Computed values

According to ωB97M-V/SMD//B3LYP-D4, Si-Ge bond oxidation of the SiGe model cluster SiH(GeH3)(OH)-GeH3 by aqueous peroxyacetic acid/HF (3 further explicit waters, etchant at 1 mol/L, its parts already together, an alternative to the lowest path found, multistep oxidation) (remark: this method missed its lab check; ωB97M-V's barriers for Ge and SiGe are far above those from measured etch rates) has an activation free energy at 25 °C (largest rise from the reactants or any earlier minimum) of 88.2 kJ mol⁻¹.
According to ωB97M-V/SMD//B3LYP-D4, water attack facilitated by H3PO4(aq) on the SiN_x model cluster SiF3-NHSi(NH2)3 with rupture of the Si–N bond (3 further explicit waters, etchant at 1 mol/L, associative path) (remark: this method missed its lab check; ωB97M-V's Si-N barriers are far below those from measured etch rates) has an activation free energy at 25 °C (largest rise from the reactants or any earlier minimum) of 20.9 kJ mol⁻¹ and a base-10 logarithm of the per-bond Eyring rate in s⁻¹ at 25 °C and an etchant concentration of 1 mol L⁻¹ of 9.1.
At the PBE0-D3(BJ)/SMD//B3LYP-D4 level, In–O bond cleavage in InF2(H2O)-OIn(OH)2(H2O) (a cluster model of In2O3) by H3PO4 in aqueous solution (3 further explicit waters, etchant at 1 mol/L, a path on which the metal first binds the new group) (remark: this method missed its lab check; the metal has fewer neighbors than in many solids, so may react far more easily than its film; the metal may hold too few waters; ωB97M-V's barriers on metals are below measured ones; forms with a further bridge, which can be much lower, were left out) shows an activation free energy at 25 °C (largest rise from the reactants or any earlier minimum, on or off the pathway) of 30.3 kJ mol⁻¹ and a base-10 logarithm of the per-bond Eyring rate in s⁻¹ at 25 °C and an etchant concentration of 1 mol L⁻¹ of 7.5.
According to ωB97M-V/C-PCM//B3LYP-D4, H3O⁺-driven hydrolytic Si–C bond breaking in aqueous solution for Si(OH)3–C6H5, a cluster model of an unexposed or plasma-treated low-k film (3 further explicit waters, etchant at 1 mol/L, direct path with no adduct) (remark: this method missed its lab check; probably too high, as the hydronium must stay beside the bond) has an activation free energy at 25 °C (largest rise from the reactants or any earlier minimum) of 127.0 kJ mol⁻¹ and a base-10 logarithm of the per-bond Eyring rate in s⁻¹ at 25 °C and an etchant concentration of 1 mol L⁻¹ of -9.5.
At the LC-ωPBE-D3(BJ)/SMD//B3LYP-D4 level, the aqueous cleavage of the Si-C bond of SiF3-CH2CH2SiH3 (a cluster model of SiC or SiCO) by acid hydrolysis with H3O⁺ (3 further explicit waters, etchant at 1 mol/L, associative path) (remark: this method missed its lab check; probably too high, as the hydronium must stay beside the bond) shows an activation free energy at 25 °C (largest rise from the reactants or any earlier minimum) of 179.0 kJ mol⁻¹ and a base-10 logarithm of the per-bond Eyring rate in s⁻¹ at 25 °C and an etchant concentration of 1 mol L⁻¹ of -18.6.
According to LC-ωPBE-D3(BJ)/SMD//B3LYP-D4, aqueous-phase F⁻-induced B–O cleavage of the borosilicate glass model B(OH)2–OSi(OH)3 (4 further explicit waters, etchant at 1 mol/L, associative path) (remark: this method missed its lab check) has an activation free energy at 25 °C (largest rise from the reactants or any earlier minimum) of 69.3 kJ mol⁻¹ and a base-10 logarithm of the per-bond Eyring rate in s⁻¹ at 25 °C and an etchant concentration of 1 mol L⁻¹ of 0.7.
At the PBE0-D3(BJ)/SMD//B3LYP-D4 level, water attack facilitated by NH3(aq) on the SiN_x model cluster Si(OH)2F-NHSiH3 with rupture of the Si–N bond (3 further explicit waters, etchant at 1 mol/L, associative path) (remark: this method missed its lab check; ωB97M-V's Si-N barriers are far below those from measured etch rates) shows an activation free energy at 25 °C (largest rise from the reactants or any earlier minimum) of 39.6 kJ mol⁻¹ and a base-10 logarithm of the per-bond Eyring rate in s⁻¹ at 25 °C and an etchant concentration of 1 mol L⁻¹ of 5.9.
According to ωB97M-V/SMD//B3LYP-D4, SiGe cluster model Ge(SiH3)(OH)2-H undergoing Ge-H oxidation by H2O2 in water (3 further explicit waters, etchant at 1 mol/L, an alternative to the lowest path found, one-step oxidation) (remark: this method missed its lab check; probably too high, as this functional overestimates saddles with a long O-O bond; ωB97M-V's barriers for Ge and SiGe are far above those from measured etch rates) has an activation free energy at 25 °C (largest rise from the reactants or any earlier minimum) of 162.2 kJ mol⁻¹.
At the r2SCAN-D4/SMD//B3LYP-D4 level, H2O2 cleavage of the Si–N bond in Si(NHSiH3)2(OH)–NHSiH3 (Si3N4 cluster model) in aqueous solution, without O–O bond scission (3 further explicit waters, etchant at 1 mol/L, associative path) (remark: this method missed its lab check; ωB97M-V's Si-N barriers are far below those from measured etch rates) shows an activation free energy at 25 °C (largest rise from the reactants or any earlier minimum) of 83.0 kJ mol⁻¹ and a base-10 logarithm of the per-bond Eyring rate in s⁻¹ at 25 °C and an etchant concentration of 1 mol L⁻¹ of -1.7.
According to r2SCAN-D4/SMD//B3LYP-D4, Si–O bond cleavage in Si(OSiH3)F2-OSiH3 (a cluster model of SiO2) by OH⁻ in aqueous solution (4 further explicit waters, etchant at 1 mol/L, associative path) (remark: this method missed its lab check) has an activation free energy at 25 °C (largest rise from the reactants or any earlier minimum) of 57.1 kJ mol⁻¹ and a base-10 logarithm of the per-bond Eyring rate in s⁻¹ at 25 °C and an etchant concentration of 1 mol L⁻¹ of 2.8.
According to PBE0-D3(BJ)/SMD//B3LYP-D4, Si–Si bond cleavage by water in the Si cluster model Si(SiH3)(OH)2-SiH3 in the aqueous phase (1 further explicit water, in pure water, an alternative to the lowest path found, direct path with no adduct) (remark: this method missed its lab check) has an activation free energy at 25 °C (largest rise from the reactants or any earlier minimum) of 117.1 kJ mol⁻¹.
At the ωB97M-V/SMD//B3LYP-D4 level, Si-N bond breaking at SiF2-NH of the SiF2NH(SiH2NH)3 ring, a model cluster for silicon nitride, by HF in the presence of H3O⁺ in water (3 further explicit waters, etchant at 1 mol/L, its parts already together, an alternative to the lowest path found, associative path) (remark: this method missed its lab check; ωB97M-V's Si-N barriers are far below those from measured etch rates) shows an activation free energy at 25 °C (largest rise from the reactants or any earlier minimum) of 49.0 kJ mol⁻¹.